Formula  Space group  Case  Method  Remark  Result
Cl-covered Si(001)-2×1 with rebonded SB steps  -  reaction SiH2(g) + Cl* → SiH2Cl* (insertion in a surface bond) at a surface Si atom that is rebonded to a step, 4.73 nm² cell  transition-state theory on r2SCAN+rVV10  not checked against measurements; a higher saddle may lie on the way  log10 of the rate constant of crossing the barrier in s⁻¹ (from the adsorbed state, 400 °C) 4.1; log10 of the rate constant of crossing the barrier in s⁻¹ (from the adsorbed state, 600 °C) 6.2; log10 of the rate constant of crossing the barrier in s⁻¹ (from the adsorbed state, 800 °C) 7.5; log10 of the rate constant of crossing the barrier in s⁻¹ (from the adsorbed state, 1000 °C) 8.4
C_O with an additional H near the a-SiO2/a-InGaZnO4 interface, model 2  -  1.7 Å into the amorphous SiO2 from interface 1  HSE  one site in one model; the passivant doesn't stay bonded at the defect  net spin moment (charge state +3) 0.00 μB
molecule of N2 occupying an interstice of a low-density amorphous InGaZnO4 network (mass density 5.24 g/cm³)  -  at a site beside a void where it rests at charge 0 as an N2 molecule, with N bonded to no metal, and N bonded to no metal, Fermi level at the conduction band minimum, against N2 gas  r²SCAN  a learned potential made the glass; not checked against measurements; without dispersion; one site in one model  formation energy (charge 0) 0.15 eV
Mo at the Σ5 (310)[001] symmetric tilt grain boundary of Cu (fcc)  -  substituting for Cu, 1.24 solute atoms per nm²  LDA + Landauer transport  the same calculation in r2SCAN missed its lab check on pure metals' clean boundaries; what a magnetic solute adds depends strongly on the functional; the functionals differ on the solute's moment; may not be converged; its magnetic state is unsure  specific resistance added to the clean boundary's 0.267 fΩ m²; specific resistance 0.415 fΩ m²; mean electron reflection probability 32.2 %; Landauer conductance per area 0.7771 ×10¹⁵ S/m²
interface between Al- and Al2-terminated θ-CuAl2(110) slabs with 8.2 interfacial F atoms per nm²  -  listed from the bottom up, close-packed rows parallel  r²SCAN  this method missed its lab check; an idealized interface  work of separation (at the weakest cut) 0.70 J/m²
beryllium- and zirconium-codoped wurtzite AlN, with 12.5% and 12.5% of cation sites occupied, respectively  -  stress-free, one quasi-random Al36Be6Zr6N48 cell  DFT-LDA  the same calculation in r2SCAN+rVV10 missed its lab check  optical permittivity perpendicular to c 5.21; optical permittivity along c 5.47
amorphous HfO2 with 6.7 OH per nm²  -  inhibitor layer of butanoic acid (bound by nPrCOOH + OH* → C4H7O2* + H2O), 1.19 nm² cell  ωB97M-V//r2SCAN+rVV10  r2SCAN+rVV10 missed its lab check on layers' densities and losses; one patch of a glass that a learned potential made  saturation coverage (until sites run out or further molecules gain over 1.0 eV less than the first) 5.9 molecules per nm²
TaB2  #191  interstitial hydrogen, under 1 bar of H2, if no compound forms  RPBE on rescaled r2SCAN geometries  not checked against measurements; the real crystal is probably full of vacancies, unlike this ideal one  log10 of the solubility in H atoms per host atom (100 °C) -40.2; log10 of the solubility in H atoms per host atom (400 °C) -23.9; log10 of the solubility in H atoms per host atom (800 °C) -16.3
gaseous AsHPh⁺  -  cation of: hydrido(phenyl)arsenic  ωB97M-V//ωB97X-D3(BJ)  -  ground-state spin multiplicity 1
gas-phase reaction TaCl4Br → TaCl3Br + Cl  -  -  a collision-limit estimate on r2SCAN-D4//PBE0-D3(BJ)  not checked against measurements  log10 of an upper bound on the high-pressure rate constant in s⁻¹ (200 °C) -22.3; log10 of an upper bound on the high-pressure rate constant in s⁻¹ (300 °C) -15.4; log10 of an upper bound on the high-pressure rate constant in s⁻¹ (400 °C) -10.5
Pt2CuIn  #123  -  r²SCAN  not checked against measurements  share of the Fermi surface area (closed hole pockets) 59 %; share of the Fermi surface area (open sheets) 31 %; share of the Fermi surface area (closed electron pockets) 10 %
reaction NiCp(NO)(g) + 7/2 SiH2I2(g) → NiSi2(s) + CpH(g) + 3/2 SiI2(g) + 1/2 N2(g) + H2O(g) + 4 HI(g)  -  -  RPBE//rev-vdW-DF2  this method missed its lab check, putting depositions too far uphill  electronic reaction energy 1.00 eV; reaction free energy with each gas at 1 bar (200 °C) -1.28 eV; reaction free energy with each gas at 1 bar (300 °C) -1.74 eV; reaction free energy with each gas at 1 bar (400 °C) -2.20 eV